DFT (r2SCAN) gives a complex of Sb replacing Sn and Ga replacing Sn in cassiterite (SnO2) (defect charge of 0) a Bader charge of one Sn atom 4.8 Å from the defect center of 2.58 e.